Computed values

We ran r2SCAN+rVV10 on the etch step *GaF + HF(g) → *GaF-F + H (on 1 Sb), where F is shared with Ga (HF splitting its H-F bond; once the site has reacted with 1 HF) on bare (110)-oriented GaSb substrate (simulation cell of 1.58 nm²) (remark: not checked against measurements) and found that its adsorption energy E_ads before reaction (negative = exothermic) is -0.82 eV and its energy of reaction (infinitely separated reactants to product) is -0.43 eV.
We ran rev-vdW-DF2//r2SCAN+rVV10 on the reaction NH2N(CH3)2(g) → NH2* + N(CH3)2* (dissociative adsorption) at the two atoms of one dimer (bare As and bare As) on bare GaAs (001) slab with a c(4×4)β surface reconstruction (at the center dimer of a dimer block, 1.28 nm² supercell) (remark: not checked against measurements) and found that its E_ads before reaction (negative = bound) is -0.45 eV.